Simulation summary

Compound & Theory & Result \\
\hline
(11$\bar{2}$4) GB in Ru with B inserted in interstice 1 & PET-MAD (a learned potential) & segregation energy per defect -2.28 eV; boundary energy 0.564 J/m²; excess volume 0.419 Å \\
C-decorated Cu Σ5(310) grain boundary (one C in void 1, one substituting for Cu at the roomy site, 2-fold cell) & PET-MAD (a learned potential) & segregation energy per defect -0.879 eV; boundary energy 0.252 J/m²; excess volume 0.637 Å \\
(10-12) grain boundary in Ru with C in hole 1 and C in hole 3 and its roomy atom taken out, in a 2-fold cell & PET-MAD (a learned potential) & segregation energy per defect -0.414 eV; boundary energy 1.21 J/m²; excess volume 0.705 Å \\
Σ5(210) grain boundary in Cu with C at interstitial site 2 and substitutional S at the loose site (4-fold supercell) & PET-MAD (a learned potential) & segregation energy per defect -0.248 eV; boundary energy 0.832 J/m²; excess volume 0.711 Å \\
(10$\bar{1}$1) GB in Ru with S substituting for Ru at the site of large Voronoi volume & r2SCAN meta-GGA & segregation energy per defect -0.562 eV; boundary energy -0.112 J/m²; excess volume 1.21 Å; specific resistance 0.5858 fΩ m² \\
co-doped Mo Σ13(320) GB (S_Mo at the open site, O_Mo at the tight site) & PET-MAD (a learned potential) & segregation energy per defect -2.33 eV; boundary energy -0.394 J/m²; excess volume 0.772 Å \\
Σ5(210) grain boundary in rhodium with sulfur occupying interstice 1 and silicon replacing the host atom at the spacious site & PET-MAD (a learned potential) & segregation energy per defect -0.815 eV; excess volume 1.70 Å \\
Mo Σ3(111) grain boundary with C substituted at the tight site & PET-MAD (a learned potential) & segregation energy per defect -1.31 eV; boundary energy 0.581 J/m²; excess volume 0.415 Å \\
(20$\bar{2}$3) GB in Ru with O inserted in interstice 3 & PET-MAD (a learned potential) & segregation energy per defect -0.653 eV; boundary energy 1.18 J/m²; excess volume 0.490 Å \\
a Σ3(111) grain boundary in Rh with F for its roomy atom and F for its tight atom, in a 2-fold cell & PET-MAD (a learned potential) & segregation energy per defect -1.47 eV; boundary energy -3.71 J/m²; excess volume 2.04 Å \\
sulfur-decorated Σ11(113) boundary in copper (interstitial site no. 1, supercell of 6 base cells) & PET-MAD (a learned potential) & segregation energy per defect 0.529 eV; excess volume 0.308 Å \\
Mo Σ11(113) GB with S and C co-segregated to interstitial sites 1 and 3 respectively & r2SCAN meta-GGA & segregation energy per defect -2.37 eV; boundary energy -0.265 J/m²; excess volume 0.806 Å; specific resistance 1.335 fΩ m² \\
Cu Σ5(310) GB with two C interstitials (sites 1 and 2) and one O interstitial (site 3) & PET-MAD (a learned potential) & segregation energy per defect -0.587 eV; boundary energy -0.451 J/m²; excess volume 1.16 Å \\
Cu Σ13(134) GB with a vacancy at the small-volume site and substitutional O at the large-volume site & r2SCAN meta-GGA & segregation energy per defect -0.828 eV; boundary energy 0.723 J/m²; excess volume 0.737 Å; specific resistance 0.7587 fΩ m² \\
Mo Σ3(112) grain boundary with a vacancy at the loose site (2-fold supercell) & LDA (VASP, on a learned potential's structure) & segregation energy per defect -0.336 eV \\
a (10-15) grain boundary in Ru with O in hole 2 and S for its roomy atom and C for its tight atom & PET-MAD (a learned potential) & segregation energy per defect -0.797 eV; boundary energy 0.52 J/m²; excess volume 1.04 Å \\
(10$\bar{1}$3) grain boundary in ruthenium where C occupies void 1 and S replaces the host atom at the compressed site & PET-MAD (a learned potential) & segregation energy per defect -0.691 eV; boundary energy -0.371 J/m²; excess volume 0.927 Å \\
Σ9(221) grain boundary in Ir with H in hole 1 and its roomy atom taken out & PET-MAD (a learned potential) & segregation energy per defect -1.06 eV; boundary energy 0.797 J/m²; excess volume 0.491 Å \\
Cu Σ3(111) grain boundary with B substituted at the tight site & r2SCAN (our DFT code, relaxing) & segregation energy per defect -0.255 eV; boundary energy -0.72 J/m²; excess volume 1.16 Å; specific resistance 0.5226 fΩ m² \\
Co Σ5(210) GB with B and H interstitials at sites 1 and 3, respectively & PET-OMATPES (a learned potential) & segregation energy per defect -1.30 eV; boundary energy -1.52 J/m²; excess volume 0.500 Å \\
Σ27(115) iridium grain boundary with sulfur replacing the host atom at the spacious site & PET-MAD (a learned potential) & segregation energy per defect -1.93 eV; excess volume 0.817 Å \\
a Σ3 twist (110) grain boundary in Cu with its roomy atom taken out, in a 2-fold cell & PET-MAD (a learned potential) & segregation energy per defect -0.19 eV; boundary energy 1.05 J/m²; excess volume 0.292 Å \\
nitrogen-decorated Σ11(113) boundary in cobalt (interstitial site no. 1, supercell of 2 base cells) & r2SCAN (our DFT code) & segregation energy per defect -0.555 eV; boundary energy 0.133 J/m² \\
a Σ17(410) grain boundary in Mo, second form, with B in hole 1 and B in hole 2 & PET-MAD (a learned potential) & segregation energy per defect -2.68 eV; boundary energy -0.0245 J/m²; excess volume 0.458 Å \\
a (20-23) grain boundary in Ru, second form, with its roomy atom taken out & PET-MAD (a learned potential) & segregation energy per defect 0.197 eV; boundary energy 2.97 J/m²; excess volume 0.619 Å \\
Rh Σ5(210) GB with Si and P interstitials at sites 1 and 2, respectively & r2SCAN (our DFT code, on a learned potential's structure, coarse mesh) & segregation energy per defect -0.72 eV; boundary energy 0.0351 J/m² \\
Σ11(113) grain boundary in rhodium with boron occupying interstitial position 1 & r2SCAN meta-GGA & segregation energy per defect -0.708 eV; boundary energy -0.443 J/m²; excess volume 0.485 Å; specific resistance 0.3522 fΩ m² \\
(20$\bar{2}$1) grain boundary of Ru interstitially co-doped with C at site 1 and O at site 2 & r2SCAN meta-GGA & segregation energy per defect -0.989 eV; excess volume 0.538 Å; specific resistance 0.9054 fΩ m² \\
Rh Σ5(210) GB with S and B interstitials at sites 1 and 2, respectively & PET-MAD (a learned potential) & segregation energy per defect -1.27 eV; boundary energy -1.15 J/m²; excess volume 1.46 Å \\
Σ3(111) grain boundary in iridium with carbon segregated to interstitial site 1, in a 2-fold cell & PET-MAD (a learned potential) & segregation energy per defect -0.0723 eV; boundary energy 0.00575 J/m²; excess volume 0.526 Å \\
a Σ3(112) grain boundary in Mo with its roomy atom taken out and S for its tight atom, in a 2-fold cell & PET-MAD (a learned potential) & segregation energy per defect -0.847 eV; boundary energy 1.21 J/m²; excess volume 0.848 Å \\
co-doped Cu Σ13(510) GB (O_Cu at the open site, S_Cu at the tight site) & PET-MAD (a learned potential) & segregation energy per defect -0.771 eV; excess volume 1.14 Å \\